{"formula": "La2ScSb3", "sg": "No. 12", "xc": "r2SCAN+rVV10", "5d-projected local density of states at the Fermi level per eV per lanthanum atom": 0.13, "4f-projected local density of states at the Fermi level per eV per lanthanum atom": 0.028, "3d-projected local density of states at the Fermi level per eV per scandium atom": 0.099, "5s-projected local density of states at the Fermi level per eV per antimony atom": 0.00, "5p-projected local density of states at the Fermi level per eV per antimony atom": 0.088}
{"formula": "double perovskite Ba2TmRuO6", "xc": "DFT (r2SCAN)", "mean Bader effective charge QB of Ba [e]": 1.58, "mean Bader effective charge QB of Tm [e]": 2.15, "mean Bader effective charge QB of Ru [e]": 2.14, "mean Bader effective charge QB of O [e]": -1.24}
{"formula": "ThPd2Ge2", "sg": "No. 139", "xc": "DFT (r2SCAN)", "average interband dielectric loss factor ε″ over the 800–2500 nm band": 20}
{"formula": "CaPd4In2Al", "sg": "R-3m", "xc": "DFT (r2SCAN)", "L*": 81, "redness (a*)": -1, "color parameter b*": 23, "C*ab": 23}
{"formula": "Y2ScPd9", "sg": "P4/mmm", "xc": "DFT (r2SCAN)", "dNN(Pd–Pd) [angstrom]": 2.80, "dNN(Sc–Pd) [angstrom]": 2.80, "dNN(Y–Pd) [angstrom]": 2.87}
{"formula": "Cs2KBi", "sg": "P63/mmc", "xc": "r2SCAN+rVV10", "dNN(K–Bi) [angstrom]": 3.63, "dNN(Cs–Cs) [angstrom]": 3.99}
{"formula": "Ba2Sr4Ca3", "sg": "No. 12", "xc": "DFT (r2SCAN)", "average volume per atom [Å³ per atom]": 53.4}
{"formula": "HfTa4Mo", "sg": "No. 12", "xc": "DFT (r2SCAN)", "g(EF) [per eV per atom]": 1.15}
{"formula": "In4GaSn4", "sg": "No. 10", "xc": "DFT (r2SCAN)", "mean Bader effective charge QB of In [e]": 0.08, "mean Bader effective charge QB of Ga [e]": -0.04, "mean Bader effective charge QB of Sn [e]": -0.07}
{"formula": "ZrAgAu6", "sg": "No. 12", "xc": "DFT (r2SCAN)", "mean Bader effective charge QB of Zr [e]": 1.89, "mean Bader effective charge QB of Ag [e]": 0.27, "mean Bader effective charge QB of Au [e]": -0.36}
{"formula": "CsBC4N4", "sg": "No. 88", "xc": "DFT (r2SCAN)", "modulus of the boron nuclear quadrupole coupling e²Qq/h [MHz]": 0.014, "highest B NQR frequency [MHz]": 0.007, "Vzz(C) [×10²¹ V/m²]": -4.85, "(Vxx − Vyy)/Vzz at the C site": 0.02, "Vzz(N) [×10²¹ V/m²]": -8.78, "(Vxx − Vyy)/Vzz at the N site": 0.01}
{"formula": "C8H4Cl2S8", "sg": "No. 12", "xc": "r2SCAN+rVV10", "ħω_p [eV]": 0.70, "root-mean-square Fermi velocity [×10⁵ m/s]": 1.99, "ρ0 × λ [×10⁻¹⁶ Ω m²]": 219, "minimum unscreened plasma frequency [eV]": 0.39, "largest principal plasma frequency [eV]": 1.07, "electrical resistivity times electron mean free path (ρ·λ) for transport along the best axis [×10⁻¹⁶ Ω m²]": 106}
{"formula": "TiCoNiSi", "sg": "No. 216", "xc": "DFT (r2SCAN)", "interband contribution to ε2 at 3 eV": 19, "interband contribution to ε2 at 5 eV": 13}
{"formula": "NaLa2PaSe6", "sg": "R3", "xc": "r2SCAN+rVV10", "dNN(Pa–Se) [angstrom]": 2.77, "dNN(Na–Se) [angstrom]": 2.90, "dNN(La–Se) [angstrom]": 2.96}
{"formula": "Sc2Pd4GaSi", "sg": "No. 38", "xc": "DFT (r2SCAN)", "interband contribution to ε2 at 3 eV": 13, "interband contribution to ε2 at 5 eV": 8.0}
{"formula": "La4AuSn", "sg": "No. 11", "xc": "DFT (r2SCAN)", "theoretical Eg^SOC [eV]": 0.00}